Simulation summary

rev-vdW-DF2 gives trigonal W₂Re₂SeTe₇ [P3m1] a theoretical density of 9.553 g cm⁻³, a mean nearest-neighbor separation of 2.692 Å, an a-axis lattice constant of 3.541 Å, a lattice constant c of 27.41 Å and a mean bond length between the Re site and its 6 nearest neighbours of 2.698 Å.
PBEsol gives cubic Ni₂GeO₄ (nickel orthogermanate) [Fd3̄m] (+1.6% biaxial strain in the (001) plane) a theoretical density of 6.030 g cm⁻³, a mean nearest-neighbor separation of 1.868 Å, a minimum first-shell distance around Ge of 1.805 Å, a longest Ge–neighbour distance in the first coordination sphere of 1.805 Å and a perpendicular strain ε⊥ along the (001) normal of -1.669 %.
Measurements on CdS (P63mc) find a density of 4.82 g/cm³ (greenockite, hexagonal) and a = 4.137, c = 6.717 Å (wurtzite). PBEsol predicts that greenockite (cadmium(II) sulfide) has a theoretical density of 4.832 g cm⁻³, a mean nearest-neighbor separation of 2.525 Å, an a-axis lattice constant of 4.130 Å, a lattice constant c of 6.722 Å and a mean bond length between the Cd site and its 4 nearest neighbours of 2.526 Å.
rVV10 predicts that hexagonal InBP₂ [P6̄m2] has a theoretical density of 3.233 g cm⁻³, a mean nearest-neighbor separation of 2.260 Å, an a-axis lattice constant of 3.915 Å, a lattice constant c of 7.257 Å and a mean bond length between the In site and its 3 nearest neighbours of 2.260 Å.
PBEsol gives tetragonal calcium gadolinium copper oxide (CaGdCuO₄) [I4mm] a theoretical density of 6.586 g cm⁻³, a mean nearest-neighbor separation of 2.014 Å, an a-axis lattice constant of 3.726 Å, a lattice constant c of 11.80 Å and a mean bond length between the Ca site and its 9 nearest neighbours of 2.560 Å.
PBE gives rhombohedral scandium bismuth aluminum oxide (Sc₂BiAlO₆) [R3] a theoretical density of 5.911 g cm⁻³, a mean nearest-neighbor separation of 2.027 Å, an a-axis lattice constant of 5.432 Å, a lattice constant c of 13.91 Å and a mean bond length between the Bi site and its 6 nearest neighbours of 2.403 Å.
PBEsol predicts that orthorhombic Ta₃SbS₁₀ [Pmm2] has a theoretical density of 4.570 g cm⁻³, a mean nearest-neighbor separation of 2.391 Å, an a-axis lattice constant of 4.678 Å, a lattice parameter b of 4.877 Å, a lattice constant c of 15.69 Å and a mean distance between the S site and its first-shell neighbors of 2.458 Å.
When VN (Fm-3m) is measured, the density is 6 g/cm³ and a = 4.14 Å (cF8). PBEsol gives delta-vanadium mononitride a theoretical density of 6.371 g cm⁻³, a mean nearest-neighbor separation of 2.038 Å, an a-axis lattice constant of 4.076 Å and a mean bond length between the N site and its 6 nearest neighbours of 2.038 Å.
PBE predicts that tetragonal rubidium zinc scandium nitride (RbZnScN₂) [P4̄m2] has a theoretical density of 3.818 g cm⁻³, a mean nearest-neighbor separation of 2.317 Å, an a-axis lattice constant of 3.843 Å, a lattice constant c of 6.590 Å and a mean bond length between the Zn site and its 4 nearest neighbours of 2.134 Å.
PBE predicts that MgZnSnSiO6 [R3] has a theoretical density of 5.324 g cm⁻³, a mean nearest-neighbor separation of 1.894 Å, an a-axis lattice constant of 5.093 Å, a lattice constant c of 13.85 Å and a mean bond length between the Sn site and its 6 nearest neighbours of 2.091 Å.
PBEsol predicts that monoclinic Pt₂GeSi [P2₁/m] has a theoretical density of 13.11 g cm⁻³, a mean nearest-neighbor separation of 2.441 Å, an a-axis lattice constant of 5.655 Å, a lattice parameter b of 3.653 Å, a lattice constant c of 6.021 Å and an angle between the a and c axes of the conventional cell of 90.33 degrees.
PBEsol predicts that PtSe [F-43m] has a theoretical density of 10.28 g cm⁻³, a mean nearest-neighbor separation of 2.432 Å, an a-axis lattice constant of 5.616 Å and a minimum nearest-neighbour distance for Pt of 2.432 Å.
PBEsol gives monoclinic PbGeSi₂O₈ [C2] a theoretical density of 4.260 g cm⁻³, a mean nearest-neighbor separation of 1.689 Å, an a-axis lattice constant of 6.956 Å, a lattice parameter b of 6.997 Å, a lattice constant c of 7.432 Å and an angle between the a and c axes of the conventional cell of 90.24 degrees.
PBEsol predicts that rhombohedral Al₄P₃Sb [R3m] has a theoretical density of 2.990 g cm⁻³, a mean nearest-neighbor separation of 2.398 Å, an a-axis lattice constant of 3.979 Å, a lattice constant c of 39.21 Å and a mean bond length between the Al site and its 4 nearest neighbours of 2.445 Å.
r2SCAN gives rhombohedral tin silicide (SnSi₃) [R3m] a theoretical density of 3.581 g cm⁻³, a mean nearest-neighbor separation of 2.417 Å, an a-axis lattice constant of 4.046 Å, a lattice constant c of 19.92 Å and a mean bond length between the Sn site and its 4 nearest neighbours of 2.549 Å.
PBEsol gives Nb3Au [Pm-3n] (+3% uniaxial strain along [110]) a theoretical density of 11.34 g cm⁻³, a mean nearest-neighbor separation of 2.663 Å, a minimum first-shell distance around Nb of 2.576 Å, a longest Nb–neighbour distance in the first coordination sphere of 3.257 Å and a mean lateral strain ε_lat of -1.063 %.